Computed values

CrFe₅Rh₆ [Immm, no. 71]
functional: r²SCAN
mean Bader charge (Cr): 0.89 e
mean Bader charge (Fe): 0.67 e
mean Bader charge (Rh): -0.70 e

Au₃Zn₄Ga [P4/mmm, no. 123]
functional: r²SCAN
electrons per atom (filled shells, Au 5d): 9.7
band centre from the Fermi level (filled shells, Au 5d): -5.23 eV
electrons per atom (filled shells, Zn 3d): 10
band centre from the Fermi level (filled shells, Zn 3d): -7.96 eV
electrons per atom (filled shells, Ga 4s): 1.6
band centre from the Fermi level (filled shells, Ga 4s): -6.48 eV

Mn₃VBr₈ [R-3m, no. 166]
functional: r2SCAN+U+rVV10
electron effective mass: 2.60 m_e

HfFe₄B [P6/mmm, no. 191]
functional: r²SCAN
nearest neighbours (Fe–B): 2.07 Å
nearest neighbours (Fe–Fe): 2.44 Å
nearest neighbours (Hf–B): 2.82 Å
nearest neighbours (Hf–Fe): 2.82 Å

Fe₂NiPt [P4/mmm, no. 123]
functional: r²SCAN
magnetic moment: 1.78 μB/atom

NaGdCr₂O₈ [I-4m2, no. 119]
functional: r²SCAN
magnetisation: 0.50 T

Hf₆Pd₇Ga₁₆ [Fm-3m, no. 225]
functional: r²SCAN
mean Bader charge (Hf): 1.31 e
mean Bader charge (Pd): -1.04 e
mean Bader charge (Ga): -0.03 e

Ag₃P₂S₈ [P-3m1, no. 164]
functional: r2SCAN+rVV10
states at the Fermi level: 0.20 per eV per atom